Calculated properties

- Pb<sub>3</sub>Cd<sub>2</sub>S<sub>3</sub>Se<sub>2</sub> (R-3m): r2SCAN E<sub>form</sub> -0.66 eV atom⁻¹
- TiNi3Si2 (C2/m): HSE06 calculated band gap E<sub>g</sub> 0.00 eV
- TiCuAu<sub>2</sub>Te<sub>4</sub> (I-42m): r²SCAN+SOC cell volume per atom 29.0 Å³/atom
- CrLa<sub>2</sub>MgO<sub>6</sub> (R-3), biaxially strained by -1.6% in the (0001) plane: PBEsol cell volume per atom 11.3 Å³/atom
- MnPt5 (Amm2): PBEsol E<sub>form</sub> -0.13 eV atom⁻¹
- ZnPbS<sub>2</sub> (P4/mmm): r2SCAN E<sub>form</sub> -0.44 eV atom⁻¹
- V<sub>2</sub>Ti<sub>2</sub>C<sub>3</sub> (R3m): MN15-L electronic density of states near the Fermi level (within about 0.2 eV) 0.400 states/eV per atom
- CuRuP (F-43m): RPA@r²SCAN E<sub>form</sub> -0.17 eV atom⁻¹
- Cu<sub>4</sub>MgCaSr<sub>2</sub>Sb<sub>4</sub> (C2/m), biaxially strained by -0.5% in the (001) plane: PBEsol cell volume per atom 22.7 Å³/atom
- UFeGa<sub>5</sub> (P4/mmm): PBEsol+SOC electronic density of states near the Fermi level (within about 0.4 eV) 0.951 states/eV per atom, largest atomic spin magnetic moment 1.181 μ_B, maximum magnitude of the site-projected orbital moment 1.325 μ_B
- 4H-Ag (P63/mmc): LDA electronic density of states near the Fermi level (within about 0.2 eV) 0.271 states/eV per atom, mean Fermi velocity ⟨v<sub>F</sub>⟩ 13.97 10⁵ m/s
- CoNiAl12 (P-1), -1.2% uniaxial strain along [001]: LAK electronic density of states near the Fermi level (within about 0.4 eV) 0.382 states/eV per atom
- TiIn7 (Fm-3m): PBEsol (remark: doubtful) θ<sub>D</sub> from the mean sound velocity 111.3 K
- Li2CdSiSe4 (I-42m): r2SCAN CBM effective mass 0.21 mₑ
- Si<sub>2</sub>H<sub>7</sub>NS (Cc), biaxially strained by +1.5% in the (001) plane: HSE06 calculated smallest valence-to-conduction band gap at the same k-point 4.091 eV
- ZrLa<sub>2</sub>MgO<sub>6</sub> (R-3), biaxially strained by +1% in the (0001) plane: MACE-MPA-0 (machine-learned potential) cell volume per atom 13.7 Å³/atom